First-principles data

Within HSE06, Sc₂GaN₃ (Pmmm) is found to have a calculated band gap Eg of 1.69 eV.
CuGeAs₂ (I-42d) was studied in r²SCAN, where its electronic DOS in a window of about ±0.4 eV centered on the Fermi energy equals 0.430 states/eV per atom.
Within PET-OMat-S (machine-learned potential), ZrTa3Al2 (Fmm2) is found to have a ΔEf of -0.16 eV/atom.
Within HSE06, WPd3Cu2 (P4/mmm) is found to have an average volume per atom of 14.0 Å³ per atom.